Computed values

Q: What does rev-vdW-DF2 give for Mo(110) with one Mo atom 2.1 Å below the surface replaced by Ir?
A: The Ir z-coordinate relative to the top atoms of the clean slab (positive towards vacuum) is -2.15 angstrom, the deviation of the iridium atom from the regular lattice position is 0.02 angstrom, the nearest-neighbor Ir–Mo distance is 2.75 angstrom, the partial charge on Ir from Bader analysis is -1.15 e and the largest host-lattice atomic displacement u_max is 0.11 angstrom.

Task: estimate the rev-vdW-DF2 result for a single Ir-for-Cu substitution 3.5 Å under the terminating Al plane of θ-CuAl2(001).
Answer: Ir z-coordinate relative to the top atoms of the clean slab (positive towards vacuum) -3.40 angstrom, deviation of the iridium atom from the regular lattice position 0.06 angstrom, nearest-neighbor Ir–Al distance 2.55 angstrom, nearest-neighbor Ir–Cu distance 2.55 angstrom, partial charge on Ir from Bader analysis -3.88 e and largest host-lattice atomic displacement u_max 0.23 angstrom

Task: estimate the rev-vdW-DF2 result for substitutional Ir at the Al site 4.9 Å below the Al/Sc-terminated Al3Sc(111) surface.
Answer: Ir z-coordinate relative to the top atoms of the clean slab (positive towards vacuum) -4.93 angstrom, deviation of the iridium atom from the regular lattice position 0.04 angstrom, nearest-neighbor Ir–Al distance 2.76 angstrom, nearest-neighbor Ir–Sc distance 2.92 angstrom, partial charge on Ir from Bader analysis -3.02 e and largest host-lattice atomic displacement u_max 0.17 angstrom

Task: estimate the rev-vdW-DF2 result for substitutional Ir at the Ni site 4.0 Å below the Ni/Si-terminated NiSi(111) surface (axis convention b < a < c).
Answer: Ir z-coordinate relative to the top atoms of the clean slab (positive towards vacuum) -3.94 angstrom, deviation of the iridium atom from the regular lattice position 0.04 angstrom, nearest-neighbor Ir–Si distance 2.35 angstrom, nearest-neighbor Ir–Ni distance 2.69 angstrom, partial charge on Ir from Bader analysis -1.59 e and largest host-lattice atomic displacement u_max 0.11 angstrom